First-principles data

Task: estimate the revTPSS result for ZnZr6N4 (zinc zirconium nitride) (space group Cmcm).
Answer: density 7.12 g/cm³ and states at Fermi level 0.37 per eV per atom

Q: What does DFT (r2SCAN) give for V36Rh17GeC18 (space group P-6m2)?
A: The density is 7.85 g/cm³, the energy above competing phases is 21 meV/atom, the cohesive energy is 6.13 eV/atom and the states at Fermi level is 0.74 per eV per atom.

Q: What does r2SCAN+rVV10 give for CrTi3S8 (chromium titanium sulfide) (space group R-3m)?
A: The density is 3.23 g/cm³, the energy above competing phases is 56 meV/atom, the cohesive energy is 4.90 eV/atom and the states at Fermi level is 0.32 per eV per atom.

Task: estimate the vdW-DF3-opt2 result for Sn2Te3 (tin telluride) (space group Pnma).
Answer: density 6.38 g/cm³, energy above competing phases 65 meV/atom and states at Fermi level 0.21 per eV per atom

Q: What does DFT (r2SCAN) give for zinc-blende cupric oxide?
A: The density is 5.88 g/cm³, the cohesive energy is 3.91 eV/atom and the states at Fermi level is 0.837 per eV per atom.
Measurements on CuO (C2/c) find a cohesive energy of 744.8 kJ/mol (298 K). Measurements on CuO (monoclinic, C2/c) find a density of 6.45 g/cm³ (293 K).

Q: What does DFT (r2SCAN) give for Ni25Si9C (space group P3) (no spin)?
A: The density is 7.81 g/cm³, the cohesive energy is 5.12 eV/atom and the states at Fermi level is 0.585 per eV per atom.

Task: estimate the DFT (r2SCAN) result for intermetallic Mg2PdAg (space group P4/mmm).
Answer: density 6.46 g/cm³, energy above competing phases 0 meV/atom, cohesive energy 3.06 eV/atom and states at Fermi level 0.32 per eV per atom

Q: What does DFT (r2SCAN) give for Sn6SiO8 (space group P63mc)?
A: The density is 5.24 g/cm³, the energy above competing phases is 45 meV/atom and the cohesive energy is 4.81 eV/atom.

Task: estimate the r2SCAN+rVV10 result for LaGe (lanthanum monogermanide) (space group Pnma).
Answer: density 6.59 g/cm³, energy above competing phases 14 meV/atom and states at Fermi level 0.73 per eV per atom

Q: What does DFT (r2SCAN) give for Cu3Cd2O5 (copper cadmium oxide) (space group Cmmm)?
A: The density is 7.14 g/cm³, the energy above competing phases is 114 meV/atom and the cohesive energy is 3.65 eV/atom.

Q: What does r2SCAN+rVV10 give for ZnTiNb2O8 (zinc titanium niobium oxide) (space group P2)?
A: The density is 5.40 g/cm³, the energy above competing phases is 20 meV/atom and the cohesive energy is 6.40 eV/atom.

Task: estimate the r2SCAN+rVV10 result for ZrTe4 (zirconium telluride) (space group P4/mcc).
Answer: density 6.34 g/cm³, energy above competing phases 19 meV/atom, cohesive energy 3.86 eV/atom and states at Fermi level 0.24 per eV per atom